Calculations on the (111) surface plane of MoZn<sub>3</sub> (space group Pm-3m, no. 221) (4.4 Å thick) with rev-vdW-DF2 (remark: doubtful: it includes the strain energy of another functional's geometry) yield a surface energy of 1.77 J/m². Calculations on the (100) surface plane of Mg<sub>2</sub>IrZn<sub>2</sub> (space group C2/c, no. 15) (9.1 Å thick) with PET-OMAD-S (machine-learned potential) yield a surface energy of 1.03 J/m². With DFT (PBEsol), we obtain for the (11-20) surface of BaCa2Mg2In2 (space group R-3m) (5.1 Å film) a surface energy of 0.63 J/m². With rVV10, we obtain for arsenic on the sulfur site in 1T-NbS<sub>2</sub> (space group P-3m1, no. 164) (1 of 18 replaced) a substitution energy of 1.62 eV. Calculations on Ta<sub>5</sub>W<sub>4</sub>Co (space group P4/mmm, no. 123) with DFT (PBEsol) yield a density of states within about 0.4 eV of the Fermi level of 0.735 states/eV per atom. Calculations on iron on the silicon site in Ba<sub>3</sub>SiO<sub>5</sub> (space group I4/mcm, no. 140) (1 of 4 replaced) with r2SCAN meta-GGA yield a lattice constant a of 7.286 Å, a lattice constant c of 11.41 Å, a mean distance from the doped site to its 4 nearest neighbours of 1.781 Å and a change in volume per atom of 0.841 %. With r2SCAN meta-GGA, we obtain for the (110) surface plane of AgIn<sub>4</sub> (space group I4/mmm, no. 139) (9.3 Å thick) a mean distance to the nearest neighbour of 3.016 Å, a distance between the film's outermost nuclei of 7.610 Å and a shortest distance between two atoms of 2.866 Å. With MGGAC, we obtain for niobium on the chromium site in CrMnAl (space group I4mm, no. 107) (1 of 9 replaced) a density of states within about 0.4 eV of the Fermi level of 0.597 states/eV per atom.